When Li5NBr2 in Immm (at 8 gigapascals) is calculated with HSE06, the theoretical E_g is 3.5 eV.

We ran LAK on CaBe2N2 in I4/mcm and found that its theoretical E_g is 3.2 eV.

We ran PBEsol on Zr3Ta in Pmm2 and found that its theoretical E_g is 0.0 eV.

When YSeCl in F-43m is calculated with HSE06, the theoretical E_g is 3.4 eV.